DFT results

According to r2SCAN+rVV10, Ag3SbTe4 (No. 31) (remark: may be too low, without LO-TO splitting) has a phonon cutoff frequency of 187 cm-1.
According to r2SCAN+U, SnCrO4 (No. 12) (remark: may be too low, without LO-TO splitting) has a phonon cutoff frequency of 793 cm-1.
At the r2SCAN+rVV10 level, o-SiP2 (No. 62) shows a phonon cutoff frequency of 544 cm-1, an average phonon frequency of 316 cm-1, a Debye temp. (from avg. phonon frequency) of 606 K, a maximum phonon gap of 46 cm-1, a vibrational energy at 0 K of 58.7 meV atom⁻¹ and a heat capacity per unit mass at constant volume and 298 K of 0.671 J/g·K.
At the r2SCAN level, AuSrO2 (No. 51) (remark: has imaginary modes; may be too low, without LO-TO splitting) shows a phonon cutoff frequency of 571 cm-1.
At the r2SCAN+rVV10 level, Pb6SeS5 (No. 12) shows a phonon cutoff frequency of 237 cm-1, a maximum ωLO(Γ) of 231 cm-1, an average phonon frequency of 107 cm-1, a Debye temp. (from avg. phonon frequency) of 205 K, a maximum phonon gap of 0 cm-1 and a vibrational energy at 0 K of 19.9 meV atom⁻¹.
At the r2SCAN level, Y3O3S (No. 148) shows a phonon cutoff frequency of 555 cm-1, a maximum ωLO(Γ) of 553 cm-1, an average phonon frequency of 288 cm-1, a Debye temp. (from avg. phonon frequency) of 553 K, a maximum phonon gap of 15 cm-1 and a vibrational energy at 0 K of 53.6 meV atom⁻¹.
At the r2SCAN+rVV10 level, La2BaSe4 (No. 122) shows a phonon cutoff frequency of 210 cm-1, a maximum ωLO(Γ) of 210 cm-1, an average phonon frequency of 116 cm-1, a Debye temp. (from avg. phonon frequency) of 223 K, a maximum phonon gap of 0 cm-1 and a vibrational energy at 0 K of 21.7 meV atom⁻¹.
According to r2SCAN, BiLiF6 (No. 148) has a phonon cutoff frequency of 601 cm-1, a maximum ωLO(Γ) of 601 cm-1, an average phonon frequency of 276 cm-1, a Debye temp. (from avg. phonon frequency) of 530 K, a maximum phonon gap of 106 cm-1 and a vibrational energy at 0 K of 51.4 meV atom⁻¹.